Computed values

1. clean monoclinic HfO₂(001) surface, O atom (bonded to H and O, and to Hf of the surface) of intact adsorbed H2O2, at a coverage of 0.95/nm²: HSE06 ΔSCF on r2SCAN+rVV10 geometries (remark: its lab check passed, but had no case like this; the surface is metastable, as it has a lower form; at best metastable, as a reacted form is lower; a bond of the surface opens; less sure, as electrons probably drifted into a level that the hole pulls down) binding energy E_b of the oxygen 1s level with respect to the vacuum level of the surface without adsorbates (calibrated to one measured line) 541.27 eV, O 1s binding energy shift relative to the substrate peak 5.23 eV
2. non-crystalline SiO₂ carrying 4.1 OH per nm² of surface, V atom (in ClOV; bonded to O and Cl, and to 2 O of the surface) of the adsorbed product of the step O-H* + O-VOCl2* → (O)2VOCl* + HCl (earlier: VOCl3 binds at O-H and loses Cl as HCl), at a coverage of 0.69/nm²: HSE06 ΔSCF on r2SCAN+rVV10 geometries (remark: not checked against measurements; one small patch, and a learned potential made the glass; the surface is metastable, as it has a lower form; the product may have lower forms; less sure, as electrons probably drifted into a level that the hole pulls down; less sure for a transition metal in a compound) V 2p3/2 XPS chemical shift with respect to V bound to O and 3 Cl in gas-phase VOCl₃ -0.28 eV